DFT results

GW (G0W0 from r2SCAN) gives Ti2Pt2PbSi (R3m) a calculated smallest direct gap of 1.534 eV.
MACE-MPA-0 (machine-learned potential) predicts that TiRu$_{3}$C (Pm$\bar{3}$m) has a bulk modulus B of 286 GPa.
HSE06 predicts that Cu$_{2}$GeO$_{3}$ (Imm2) (remark: doubtful: it includes the strain energy of another functional's geometry) has a ΔH$_{f}$ of -0.93 eV/atom.
SevenNet-0 (machine-learned potential) gives PtPd$_{3}$Mn$_{4}$ (I4/mmm) (-2.4% strain applied along the [100] axis) a frequency of the highest optical mode at Γ in the computed cell of 225.2 1/cm, a strain energy per atom of 1.706 meV/atom and a uniaxial stress (tension positive) of -1.778 GPa.
rVV10 predicts that B$_{2}$Cl$_{3}$I$_{3}$ (Pm) (pressure: 1.5 GPa) has a cell volume per atom of 28.8 A^3/atom.
PBEsol predicts that CaPb$_{2}$SnTe$_{4}$ (P4/mmm) (+2.4% equibiaxial strain in (001), other strain components zero) (remark: without LO-TO splitting) has an ω$_{max}$(Γ) of 150 1/cm.
r2SCAN predicts that Sc$_{4}$Se$_{3}$STe$_{2}$ (C2) (+1% (010) biaxial strain) has a unit cell dimension a of 6.685 Å, a b-axis lattice constant of 12.56 Å, a c lattice constant of 6.685 Å, a density ρ of 4.346 g/cm3, an average nearest-neighbor distance of 2.690 Å and a shortest Te–neighbor distance in the first coordination shell of 2.903 Å.
r2SCAN predicts that NbVN$_{2}$ (Pmm2) ((2,2) superlattice) (remark: doubtful) has a λ$_{e}$-ph of 0.138 and an electronic mean free path ℓ at 300 K of 13.77 nm.